Simulation summary

Cu [Fm-3m], P trapped at a vacancy, P next to 12 Cu by RPBE on rescaled r2SCAN geometries (remark: not checked against measurements) → binding energy of interstitial phosphorus to the vacancy excluding ZPE (positive for attraction) 2.82 eV, vacancy trap binding energy for the phosphorus interstitial (attraction positive, r2SCAN ZPVE included) 2.85 eV
Al2O3/In0.5Ga0.5As(001) stack (cation-terminated substrate), Ga atom (bonded to 2 O at 1.90 to 1.93 Å and 2 As at 2.42 to 2.47 Å; 1.0 Å into the In0.5Ga0.5As from the interface) in a stack by PBEsol ΔSCF on HSE06 geometries (remark: atoms' shifts narrowly missed their lab check; one small model of the interface; the alloy is an ordered stand-in) → Ga 2p chemical shift from the average binding energy in the bulk-like region of the In0.5Ga0.5As 0.11 eV, Ga 2p core-level shift in the initial-state approximation, referenced to the mean line inside the In0.5Ga0.5As -0.42 eV, screening contribution to the Ga 2p binding energy shift relative to the average in the In0.5Ga0.5As interior 0.53 eV
Si3N4/GaN (polar faces), N atom (bonded to 3 Si at 1.74 to 1.78 Å; 2.9 Å from the defect's centre; 4.2 Å into the amorphous Si3N4 from the interface at the Ga face (0001) of GaN) at an N vacancy (charge 0; spin moment 1 μB; 5.1 Å into the amorphous Si3N4 from the interface at the Ga face (0001) of GaN) in a stack by HSE06 ΔSCF (remark: atoms' shifts narrowly missed their lab check; one small model of the interface; the mean of any spin-split line; includes a wider rearrangement of the stack; atoms move off their sites) → defect-induced shift in the N 1s binding energy of the same atom 0.04 eV
clean TiN(100), reaction Et2S → C2H5S* + C2H5* (Et2S = diethyl sulfide), cell footprint 1.16 nm² by RPBE//r2SCAN+rVV10 (remark: not checked against measurements) → reaction energy before product desorption, relative to the separated reactants, with the surface annealed -0.12 eV
first transition state in the aqueous cleavage of the Si-Si bond of Si(OH)3-SiH3 (a cluster model of silicon) by F⁻, 1 further explicit water, etchant at 1 mol/L, associative path; at this point: Si-F forms by B3LYP-D4/C-PCM → d(Si–Si) for the bond to the leaving group 2.328 Å, magnitude of the unstable-mode frequency 128 1/cm, bond-forming Si–F distance 2.246 Å, bond angle between the attacking and departing groups 75 °
Si27C18O45H54 model of organosilicate glass (SiCOH) with a methyl-to-silicon ratio of 2:3, reaction Si-O + HF → Si-F + H-O of one molecule with one Si-O bond, for a single site chosen for its low-energy product, bond length 1.64 Å, the Si under attack bound to 3 O and 1 C and the departing O to 2 Si at 134° to that bond by r2SCAN+rVV10 (remark: the glass is a bond-switching model) → ZPE correction to the energy of the reactant complex (relative to the isolated molecule and pristine glass) 0.07 eV, zero-point vibrational energy (ZPVE) correction to the saddle-point energy relative to the free molecule and the gas-free glass 0.00 eV, change in zero-point energy on reaction (from the free molecule and the empty glass) 0.10 eV
TiSi(210) surface reaction SiClI3* → SiI3* + Cl* (Si-terminated slab, cell edges b < c < a) by harmonic transition-state theory on optB88-vdW//rev-vdW-DF2 (remark: the same calculation in rev-vdW-DF2 missed its lab check on barriers; an earlier saddle may be higher; it probably has a faster way to split; no saddle was found on the path) → log10 of the reaction probability per incident gas molecule at 300 °C 0.0
Ru(0001) (clean surface), reaction [C2H3O2]* + Hf(MeCp)2Me(OMe) → Me* + [C2H3O2]Hf(MeCp)2(OMe)* (Hf(MeCp)2Me(OMe) = methoxo(methyl)bis(methylcyclopentadienyl)hafnium) at a full inhibitor layer of acetic acid (bound by AcOH → C2H3O2* + ½ H2; 7.6 per nm²), supercell area 1.57 nm², p_gas = 10 Pa by transition-state theory on r2SCAN+rVV10 (remark: not checked against measurements; from a constrained structure, not a true saddle; the final products' energy is unknown; with estimated vibrations) → log10 of the net rate per site in s⁻¹ at 150 °C, ignoring competing reactions -48.2, log10 of the net rate per site in s⁻¹ at 250 °C, ignoring competing reactions -39.9, log10 of the net rate per site in s⁻¹ at 350 °C, ignoring competing reactions -34.1
a-Si3N4 slab terminated by NH2 (4.3 nm⁻²) and NH (4.3 nm⁻²), reaction N-H* + MoO2Cl2 → N-MoO2Cl* + HCl at a full inhibitor layer of butyltrihydroxysilane (bound by Si(nBu)(OH)3 + NH2* → SiC4H11O3* + NH3; 3.4 per nm²), supercell area 1.16 nm², p_gas = 10 Pa by transition-state theory on HSE06-D3(BJ)//r2SCAN+rVV10 (remark: not checked against measurements; an unconfirmed saddle; its edge-sharing tetrahedra may be unusually reactive; one patch of a glass that a learned potential made; the slab has a lower form; with estimated vibrations) → log10(k/s⁻¹) from the adsorbed state at 400 °C -3.2
a-InGaZnO (In:Ga:Zn = 5:1:3), O atom (bonded to 2 In and 2 Zn at 2.06 to 2.14 Å), melt-quench model no. 4, without defects by DFT (r2SCAN) (remark: such values missed their lab check; a learned potential made the glass) → NQCC C_Q for ¹⁷O -1.73 MHz, electric-field-gradient (EFG) asymmetry η 0.86
gaseous RuBr(CO)4⁺, singlet, cation of: bromotetracarbonylruthenium by ωB97X-D3(BJ) → distance between the ruthenium and bromine atoms 2.395 Å, minimum center–ligand bond length r(Ru–C) 1.867 Å, maximum centre-to-ligand Ru–C distance 2.009 Å, Br-Ru-C bond angle (min.) 85 °, maximum Br–Ru–C valence angle 162 °, C-Ru-C bond angle (min.) 89 °
polar orthorhombic (Pca21) HfO2 with Gd on 6.25% of the cation sites, Sc on 6.25% of the cation sites and compensating vacancies on 3.12% of the O sites, stress-free, one quasi-random Hf28Gd2Sc2O62 cell by hybrid DFT (HSE06) (remark: not checked against measurements) → mean electronic dielectric constant 4.33
Mo [Im-3m, cubic], Na in solid solution by optB86b-vdW on r2SCAN geometries (remark: the same calculation in r2SCAN missed its lab check on differences between solutes) → activation energy for vacancy-mediated diffusion at equilibrium, referenced to the most stable site 3.86 eV
Au [Fm-3m, cubic], Ni substituting for Au at the unstable stacking fault for 1/6[11-2] slip on (111) by DFT (r2SCAN) (remark: not checked against measurements) → E_seg at the site nearest the fault plane, negative for binding 0.085 eV, segregation energy at the lowest-energy site near the fault (negative = bound) 0.005 eV, Δγ per 1% of sites (dilute random solution estimate) 2.1 mJ/m²
free-standing (101)-oriented anatase TiO2 film (I41/amd, 4 cation layers thick), 2 adsorbed HCl per face in a 2×1 cell (39 Å²) by r2SCAN+rVV10 (remark: not checked against measurements) → specific surface energy (mean of both faces, relative to the crystal and free HCl at 0 K) -0.25 J/m², adsorption energy per HCl relative to the bare film (negative if favorable) -1.317 eV
AlN [P63mc], wurtzite structure, in biaxial tension in (0001), equal strains in the plane, free along its normal by DFT (r2SCAN) → volumetric strain under a biaxial strain of 7.5% 8.1 %, volumetric strain under a biaxial strain of 7.8% 7.4 %, volumetric strain under a biaxial strain of 8% -4.8 %
Si(111), with one Br on each top Si atom, etch step (*Si)3SiBr + HF(g) → (*Si)3SiF + HBr(g) (HF replacing Br), 1.15 nm² cell by transition-state theory on HSE06-D3(BJ)//r2SCAN+rVV10 (remark: r2SCAN+rVV10 missed its lab check on barriers; a higher saddle may lie on the way) → common logarithm of the rate in s⁻¹ per empty site for crossing the barrier from the gas at 1 Torr and 25 °C -25.3, common logarithm of the rate in s⁻¹ per empty site for crossing the barrier from the gas at 1 Torr and 250 °C -13.3, common logarithm of the rate in s⁻¹ per empty site for crossing the barrier from the gas at 1 Torr and 600 °C -6.9, log10 of the rate constant in s⁻¹ for passage from the adsorbed state through the TS at 25 °C -19.2, log10 of the rate constant in s⁻¹ for passage from the adsorbed state through the TS at 250 °C -6.4
Ba-doped polar orthorhombic ZrO2 (Pca2₁) with Ba on 3.12% of cation sites and charge-compensating vacancies on 1.56% of O sites, uniform cation-plane-crossing switching path through Pbcm (oxygen crosses), (001) film, ε_biax = -1%, one quasirandom Zr31BaO63 cell by DFT-LDA (remark: not checked against measurements) → activation barrier for ferroelectric switching 124.2 meV per formula unit, E_reversed − E_initial (dopants fixed in place) -0.1 meV per formula unit, half the switched polarization along c 62.8 μC/cm²
post-reaction complex of the ligand exchange WOCl4 + AlH(CH3)2 → WH(O)Cl3 + Al(CH3)2Cl in the gas phase, spin-zero state by ωB97X-D3(BJ) → r(Al–Cl) for the bond made in the reaction 2.25 Å, MBO(Al–Cl) for the bond formed during the reaction 0.70
the aqueous cleavage of the Si-O bond of Si(OSiH3)3-OH (a cluster model of SiO2) by HF with HCl, 3 further explicit waters, etchant at 1 mol/L, its parts already together, associative path by ωB97M-V/C-PCM//B3LYP-D4 (remark: this method missed its lab check) → Gibbs free energy of the reactant complex relative to the separated reactants at 25 °C 24.8 kJ/mol, Gibbs free energy of the first transition state (Si-F bond formation and H transfer) relative to the separated reactants at 25 °C 71.2 kJ/mol, relative free energy ΔG of the adduct IM1 at 25 °C (separated reactants taken as zero) 51.0 kJ/mol, G_rel of intermediate 2 (adduct, 25 °C, reference: reactants at infinite separation) 42.9 kJ/mol, Gibbs free energy of the third intermediate (adduct) relative to the separated reactants at 25 °C 36.9 kJ/mol, G_rel of the 4th intermediate (adduct, 25 °C, separated reactants as reference) 38.8 kJ/mol
TiAlN2 [I41/amd], O migration by the interstitial mechanism, at rest O takes a site of N and pushes that atom out by PBEsol on rescaled r2SCAN geometries (remark: not checked against measurements; by separate channels that join only at a higher energy) → migration energy E_m within the (001) plane excluding ZPE 2.47 eV, energy barrier to diffusion parallel to the (001) plane with zero-point vibrational energy from r2SCAN 2.46 eV
vacancy of W in free-standing monolayer WSSe (Janus 2H) by hybrid DFT (HSE06) (remark: a charge is only barely stable) → upper limit of the stable charge-state range 1 e, stable charge state, min. -2 e
layered hexagonal AlN co-doped with 12.5 cat% Mg and 12.5 cat% Hf, held flat, no applied stress, one SQS realization with cell contents Al36Mg6Hf6N48 by DFT (PBEsol) (remark: the same calculation in HSE06 missed its lab check) → computed E_g (counting any defect levels) 1.82 eV
polar orthorhombic Hf0.5Zr0.5O2 with C substituting for 3.12% of the cations, fully relaxed, one Zr16Hf15CO64 SQS, uniform shift-across (SA) switching path through Pbcm, O passing through the cation planes by DFT (PBEsol) (remark: not checked against measurements) → activation barrier for ferroelectric switching 210.7 meV per formula unit, E_reversed − E_initial (dopants fixed in place) 0.2 meV per formula unit, half the switched polarization along c 69.3 μC/cm²
HfO2 [P2_1/c, monoclinic], baddeleyite-type, a < b < c setting, β = 100°, relaxed (pure) shear on the (101)[010] slip system by DFT (r2SCAN) (remark: not checked against measurements) → engineering shear strain γ at the ideal shear strength 16.5 %
non-crystalline InGaZnO4, O atom (neighbours Ga at 1.83 Å (which has 4 O), Ga at 1.92 Å (4 O), Zn at 2.12 Å (5 O)), sample 2, generated by quenching, no defect introduced, smeared by 1 eV, energy axis anchored to the peak position measured for ZnO by r2SCAN with half a core hole (remark: not checked against measurements; a learned potential made the glass) → O K-edge absorption intensity at the top of peak 1 of 3 (as a cross section) 1.28 Mb, maximum cross-section σ_max of O K-edge absorption peak 2 of 3 1.09 Mb, O K-edge XANES peak cross-section (peak 3 of 3) 0.43 Mb
Pca2_1 ZrO2 (101) slab in vacuum (12 cation layers), P along c, 1 F⁻ adsorbed on the P+ surface and 1 F substituting for O on the P− surface per 37 Å² by r2SCAN+rVV10 (remark: not checked against measurements) → interlayer spacing between cation layers 1 and 2 (numbered from the positively polarized surface) 1.676 Å, interlayer spacing between cation layers 2 and 3 (numbered from the positively polarized surface) 1.837 Å, interlayer spacing between cation layers 3 and 4 (numbered from the positively polarized surface) 1.836 Å, interlayer spacing between cation layers 4 and 5 (numbered from the positively polarized surface) 1.825 Å, interlayer spacing between cation layers 5 and 6 (numbered from the positively polarized surface) 1.822 Å, interlayer spacing between cation layers 6 and 7 (numbered from the positively polarized surface) 1.831 Å
two-atom system of uncharged Ca and Se in free space, lowest electronic state found, unrestricted calculation by scalar-relativistic Hartree-Fock (remark: unlike r2SCAN's) → number of excess majority-spin electrons at a distance of 1.3 Å 2, number of excess majority-spin electrons at a distance of 1.6 Å 2
sapphire (Al2O3), Fe_Al, charge 0, spin 5/2, about C3 symmetry, nucleus: Al with 6 O at 1.85 to 1.97 Å, 3.56 Å from the atom with the most spin, mean of 3 alike by r2SCAN on HSE06 geometries → ²⁷Al quadrupolar coupling constant 2.08 MHz, net spin within the atom's Voronoi cell 0.003 electrons
gas-phase ligand exchange Ru(Me-amd)2(CO)2 + Si2H6 → RuH(Me-amd)(CO)2 + CH3NC(CH3)N(CH3)SiH2SiH3, Me-amd: N,N'-dimethylacetamidinate by ωB97M-V//ωB97X-D3(BJ) → Eckart tunnelling correction κ for the highest-energy TS at 100 °C 1, Eckart tunnelling correction κ for the highest-energy TS at 200 °C 1, Eckart tunnelling correction κ for the highest-energy TS at 300 °C 1, Eckart tunnelling correction κ for the highest-energy TS at 400 °C 1
cuprite Cu2O, Na_i, μ_i = μ_i(pure element) for every species by rev-vdW-DF2 with HSE06 band edges (remark: a lower state may be missing; not checked against measurements) → defect formation energy at mid-gap 0.43 eV, thermodynamically stable charge state at E_F = E_VBM + E_g/2 1 e
gaseous Te(SH)⁺, triplet, cation of: (sulfanyl)tellurium by ωB97X-D3(BJ) (remark: a ground state's spin is unsure) → Hirshfeld charge of the tellurium atom 0.71 e, net Hirshfeld charge on the hydrosulfide ligand 0.29 e, net Hirshfeld spin population at the Te site 1.64, Hirshfeld spin population on the sulfanyl ligand 0.36